- non-crystalline InGaZnO4 formed by cooling at 270 kelvin per picosecond, O atom (neighbours Zn at 1.86 Å (which has 4 O), In at 2.08 Å (6 O), In at 2.08 Å (6 O)), quenched sample no. 2, free of defects, convolved with a 1 eV broadening function, energies calibrated on the observed peak of ZnO: r2SCAN with a full core hole (remark: such values missed their lab check; a learned potential made the glass) O K-edge absorption threshold (taken at a cross-section of 0.25 Mb) 531.59 eV, centroid energy of the O K-edge absorption spectrum between 528 and 548 eV 538.48 eV, O K-edge XAS peak position (1st of 2 peaks) 533.3 eV, energy of the 2nd of 2 peaks in the O K-edge XANES 536.4 eV